Calculated properties

| crystal | case | method | remark | share of the assigned vibration in the band [%] |
|---|---|---|---|---|
| amorphous SiO₂ with 4.1 OH/nm² | band of the bend of OH bonded to Si (mixed with the Si-O stretch of OH bonded to Si; the higher in wavenumber of 2 such; one mode per cell) at the reacting site before the step O-H* + O-HfBr3* → (O)2HfBr2* + HBr (earlier: HfBr4 binds at O-H and loses Br as HBr), cell area 1.5 nm² | r²SCAN+rVV10 | one small patch, and a learned potential made the glass | 63 |